First-principles data

According to LDA on r2SCAN+rVV10 geometries, the 180° domain wall on (010) in polar orthorhombic (Pca21) ZrO2 (with the tetragonal pattern reversed and the polar layers shifted by half a cell, strained across the polar axis by +3% along a and 0% along b) (remark: not checked against measurements) has a wall energy of 298.5 mJ/m² and a barrier for the whole wall to move one step (with oxygen staying in its cation tetrahedron) of 383.4 mJ/m².
At the B2GP-PLYP-D3(BJ)//ωB97X-D3(BJ) level, the gas-phase ion-pair formation e⁻ + MeSO3H → CH3SO3⁺ (rearranged) + H⁻ + e⁻ (parent molecule: methanesulfonic acid) (remark: not checked against measurements) shows a thermochemical threshold energy at 0 K of 12.52 eV.